Simulation summary

Calculations on interstitial O in amorphous In-Zn oxide (In:Zn = 2:1) (at a site where it rests at charge 0 as a peroxide ion, with O bonded to In at 2.07 Å, In at 2.37 Å, and O bonded to Zn at 2.02 Å, In at 2.26 Å, In at 2.28 Å) with HSE06 (remark: a learned potential made the glass; not checked against measurements, and a related check on crystals missed; one site in one model; includes a lasting rearrangement of the glass) yield a charge-state transition level (0/2-) referenced to the VBM of 1.07 eV.
Calculations on an As-for-O substitution (As_O) in YAG (YAG) (Ia3̄d) with HSE06 (remark: the host's gap may be too narrow; not checked against measurements) yield a charge-state transition level (3+/+) referenced to the VBM of 3.00 eV, a charge-state transition level (3+/+) under the CBM of 3.29 eV, a charge-state transition level (+/0) referenced to the VBM of 3.65 eV, a charge-state transition level (+/0) under the CBM of 2.64 eV, a charge-state transition level (0/-) referenced to the VBM of 3.94 eV and a charge-state transition level (0/-) under the CBM of 2.36 eV.
Calculations on substitutional Re on the Ti site in freestanding TiS₃ monolayer with r²SCAN+rVV10 (remark: a shallow level, mostly set by the cell's size; depends on the cell's size; such values missed their lab check) yield a charge-state transition level (+/0) referenced to the VBM of 0.28 eV, a charge-state transition level (+/0) under the CBM of 0.24 eV and a (+1/0) charge transition level relative to the vacuum level of -5.31 eV.
With r²SCAN with HSE06 band edges, we obtain for a Cl-for-F substitution (Cl_F) in fluorite calcium fluoride (remark: an unsure finite-size correction; the carriers may be the host's own; a charge may not be stable; the host's gap may be too narrow) a charge-state transition level (4+/2+) referenced to the VBM of 0.42 eV and a charge-state transition level (4+/2+) under the CBM of 9.03 eV.
With HSE06, we obtain for Fe-doped 2H-MoS₂ monolayer (free-standing) with Fe replacing Mo and a neighbouring adsorbed H atom (remark: such values missed their lab check) a charge-state transition level (0/-) referenced to the VBM of 1.49 eV, a charge-state transition level (0/-) under the CBM of 0.73 eV, a (0/-1) charge transition level relative to the vacuum level of -4.89 eV, a charge-state transition level (-/2-) referenced to the VBM of 2.65 eV, a charge-state transition level (-/2-) under the CBM of -0.43 eV and a (-1/-2) charge transition level relative to the vacuum level of -3.73 eV.
Calculations on an extra Ru atom in amorphous La2O3 (mean over cells' lowest sites) with r2SCAN (remark: not checked against measurements; a learned potential made the glass; charge or spin leaves the guest in some cells) yield a charge-state transition level (0/-) referenced to the VBM of 3.13 eV.
Calculations on the in-layer Se interstitial defect in free-standing ML 2H-MoSe₂ with HSE06 (remark: the same atoms are lower as another defect; such values missed their lab check) yield a charge-state transition level (0/-) referenced to the VBM of 1.72 eV, a charge-state transition level (0/-) under the CBM of 0.25 eV and a (0/-1) charge transition level relative to the vacuum level of -4.00 eV.
Calculations on substitutional defect As_Se in an unsupported 1T-ZrSe₂ sheet one monolayer thick with HSE06 (remark: depends on the cell's size; one charge is never the lowest in HSE06 (negative U); such values missed their lab check) yield a charge-state transition level (+/0) referenced to the VBM of 0.44 eV, a charge-state transition level (+/0) under the CBM of 0.77 eV and a (+1/0) charge transition level relative to the vacuum level of -5.74 eV.
Calculations on an I-for-C substitution (I_C) in 3C-silicon carbide with r²SCAN with HSE06 band edges + a hydrogenic model with r²SCAN's band mass yield a charge-state transition level (+/0) referenced to the VBM of 2.19 eV and a charge-state transition level (+/0) under the CBM of 0.04 eV.
With r²SCAN+rVV10 with spin–orbit coupling, we obtain for a vacancy of S beside a vacancy of S in free-standing monolayer PdS2 (pentagonal) (remark: such values missed their lab check) a charge-state transition level (+/0) referenced to the VBM of -0.11 eV, a charge-state transition level (+/0) under the CBM of 1.53 eV, a (+1/0) charge transition level relative to the vacuum level of -5.86 eV, a charge-state transition level (0/-) referenced to the VBM of 1.25 eV, a charge-state transition level (0/-) under the CBM of 0.16 eV and a (0/-1) charge transition level relative to the vacuum level of -4.49 eV.
With dielectric-dependent range-separated hybrid r²SCAN, we obtain for substitutional Br on the S site in freestanding 2H-WS₂ monolayer (remark: such values missed their lab check) a charge-state transition level (+/0) referenced to the VBM of 1.75 eV, a charge-state transition level (+/0) under the CBM of 1.17 eV, a (+1/0) charge transition level relative to the vacuum level of -4.68 eV, a charge-state transition level (0/-) referenced to the VBM of 2.67 eV, a charge-state transition level (0/-) under the CBM of 0.26 eV and a (0/-1) charge transition level relative to the vacuum level of -3.77 eV.
With HSE06, we obtain for a N self-interstitial complexed with a N self-interstitial (Nᵢ–Nᵢ) in hexagonal gallium nitride (lowest-energy structure taken separately for each charge) (remark: not checked against measurements) a charge-state transition level (2+/+) referenced to the VBM of 1.77 eV, a ∂(ε(+2/+1) − E_VBM)/∂P of -9 meV/GPa and a pressure coefficient of the depth of the (+2/+1) charge transition level below the conduction band edge of 47 meV/GPa.
Calculations on interstitial Ru in monoclinic HfO2 (P21/c) (net spin 1 μB at charge -1 and 0 μB at charge -2) with r2SCAN (remark: one charge is never the lowest (negative U); this method missed its lab check) yield a charge-state transition level (-/2-) referenced to the VBM of 3.86 eV and a charge-state transition level (-/2-) under the CBM of 0.72 eV.
Calculations on O interstitial in an amorphous Ga-Zn mixed oxide (Ga:Zn = 1:1 by moles of metal) (site whose relaxed geometry at charge 0 is a peroxide anion, cation neighbors Zn at 1.96 and 1.98 Å for one O, Ga at 1.91 Å and Zn at 2.17 Å for its partner) with HSE06 (remark: a learned potential made the glass; not checked against measurements, and a related check on crystals missed; one site in one model) yield a charge-state transition level (0/2-) referenced to the VBM of 1.86 eV.
Calculations on a N-for-Te substitution (N_Te) in rhombohedral germanium telluride with DD-RSH-CAM + a hydrogenic model with r²SCAN's band mass (remark: spin-orbit coupling matters here, and is left out; this method missed its lab check) yield a charge-state transition level (0/-) referenced to the VBM of 0.00 eV and a charge-state transition level (0/-) under the CBM of 0.55 eV.
With HSE06, we obtain for P in an interstitial position (Pᵢ) in B-niobium pentoxide (remark: a lower state may be missing; the host's gap is unsure; a less sure level; this method missed its lab check) a charge-state transition level (4+/2+) referenced to the VBM of 3.73 eV and a charge-state transition level (4+/2+) under the CBM of 0.44 eV.
Calculations on an added Ru atom in a-ZrO₂ (ensemble mean over amorphous models, lowest-energy site in each) with PBEsol on r²SCAN geometries (remark: not checked against measurements; a learned potential made the glass; this method may prefer other sites) yield a charge-state transition level (0/-) referenced to the VBM of 3.41 eV.
Calculations on H in an interstitial position complexed with a B-for-Si substitution (Hᵢ–B_Si) in beta-silicon nitride (P6₃/m) (total magnetic moment 0 μB for q = 0 and 1 μB for q = -1, metastable configuration at q = 0) with DD-r²SCAN (remark: one charge is never the lowest (negative U)) yield a charge-state transition level (0/-) referenced to the VBM of 5.24 eV and a charge-state transition level (0/-) under the CBM of 1.71 eV.
Calculations on Pt in an interstitial position (Ptᵢ) in 2H-aluminum nitride with G₀W₀@r²SCAN + r²SCAN relaxation energies (remark: a lower state may be missing; spin-orbit coupling matters here, and is left out; less sure for a partly filled d or f shell; an unsure finite-size correction; the host's gap may be too narrow; not converged with the cell's size; not checked against measurements) yield a charge-state transition level (4+/3+) referenced to the VBM of 0.54 eV and a charge-state transition level (3+/+) referenced to the VBM of 1.15 eV.
With DD-RSH-CAM, we obtain for H in an interstitial position (Hᵢ) in Al₇BN₈ (Cm) (ordered phase of the alloy) (remark: a lower state may be missing; this method missed its lab check) a charge-state transition level (+/-) referenced to the VBM of 4.14 eV and a charge-state transition level (+/-) under the CBM of 1.78 eV.
Calculations on a Mg-for-Zr substitution (Mg_Zr) in HZO (HfZrO₄) (P2₁) (ordered phase of the alloy) with DD-RSH-CAM yield a charge-state transition level (0/2-) referenced to the VBM of 2.09 eV and a charge-state transition level (0/2-) under the CBM of 4.65 eV.
Calculations on an Ag-for-Ga substitution (Ag_Ga) in IGZO (InGaZnO₄) (P2/m) (cation-ordered structure, total magnetic moment 0 μB for q = 0 and 1 μB for q = -1) with r2SCAN (remark: this method missed its lab check) yield a charge-state transition level (0/-) referenced to the VBM of 0.91 eV and a charge-state transition level (0/-) under the CBM of 0.88 eV.
With HSE06, we obtain for Cl on Se's site in GeAsSe (Pnna) (remark: a charge may not be stable; this method missed its lab check) a charge-state transition level (+/0) referenced to the VBM of 1.56 eV, a charge-state transition level (+/0) under the CBM of 0.75 eV, a charge-state transition level (0/-) referenced to the VBM of 1.57 eV and a charge-state transition level (0/-) under the CBM of 0.74 eV.
With G₀W₀@r²SCAN + r²SCAN relaxation energies, we obtain for Cr on Li's site in ferroelectric LiNbO3 (R3c) (remark: less sure for a partly filled d or f shell; an unsure finite-size correction; a charge may not be stable; the host's gap is unsure; not converged with the cell's size; not checked against measurements) a charge-state transition level (5+/4+) referenced to the VBM of 1.17 eV.
With dielectric-dependent range-separated hybrid r²SCAN, we obtain for Hf adatom on a freestanding 1T-phase SnS₂ monolayer (remark: depends on the cell's size; the same atoms are lower as another defect; such values missed their lab check) a charge-state transition level (+/0) referenced to the VBM of 2.52 eV, a charge-state transition level (+/0) under the CBM of 1.07 eV, a (+1/0) charge transition level relative to the vacuum level of -5.51 eV, a charge-state transition level (0/-) referenced to the VBM of 2.77 eV, a charge-state transition level (0/-) under the CBM of 0.81 eV and a (0/-1) charge transition level relative to the vacuum level of -5.25 eV.
Calculations on interstitially incorporated Mo in H-containing amorphous SiBCN (8% H) (ensemble mean over amorphous models, lowest-energy site in each) with HSE06 on r²SCAN geometries (remark: not checked against measurements; the glass is a bond-switching model; charge or spin leaves the guest in some cells; the guest binds to a flaw of the glass in some cells; a charge between them is left out, as it didn't stay on the guest) yield a charge-state transition level (4+/2+) referenced to the VBM of 0.05 eV.
With DD-RSH-CAM, we obtain for F on N's site in Si2ON2 (Cmc21) (remark: the host's gap may be too wide) a charge-state transition level (2+/0) referenced to the VBM of 3.76 eV and a charge-state transition level (2+/0) under the CBM of 4.35 eV.
With rev-vdW-DF2, we obtain for a freestanding 2H-phase WSe₂ monolayer with one Se atom replaced by C under 2% in-plane biaxial tension (remark: such values missed their lab check) a charge-state transition level (0/-) referenced to the VBM of 1.16 eV, a charge-state transition level (0/-) under the CBM of 0.21 eV and a (0/-1) charge transition level relative to the vacuum level of -4.25 eV.
With r2SCAN, we obtain for Mg on Si's site next to interstitial H in alpha-quartz SiO2 (P3221) (net spin 1 μB at charge 0 and 0 μB at charge -1) (remark: this method missed its lab check) a charge-state transition level (0/-) referenced to the VBM of 1.29 eV and a charge-state transition level (0/-) under the CBM of 5.31 eV.
Calculations on interstitial O in amorphous In-Ga-Zn oxide (In:Ga:Zn = 3:2:1) (at a site where it rests at charge 0 as a peroxide ion, with O bonded to In at 2.12 Å, In at 2.18 Å, and O bonded to In at 2.19 Å, In at 2.25 Å) with r2SCAN (remark: a learned potential made the glass; not checked against measurements, and a related check on crystals missed; one site in one model) yield a charge-state transition level (0/2-) referenced to the VBM of 0.84 eV.
Calculations on N in an interstitial position (Nᵢ) in zincblende boron arsenide with HSE06 (remark: a lower state may be missing; this method missed its lab check) yield a charge-state transition level (+/0) referenced to the VBM of 0.66 eV, a charge-state transition level (+/0) under the CBM of 1.17 eV, a charge-state transition level (0/-) referenced to the VBM of 0.97 eV and a charge-state transition level (0/-) under the CBM of 0.85 eV.
With G₀W₀@r²SCAN + r²SCAN relaxation energies, we obtain for a Si-for-F substitution (Si_F) in sellaite (magnesium fluoride) (remark: an unsure finite-size correction; the host's gap may be too narrow; not converged with the cell's size; not checked against measurements) a charge-state transition level (3+/2+) referenced to the VBM of 7.25 eV and a charge-state transition level (2+/+) referenced to the VBM of 7.60 eV.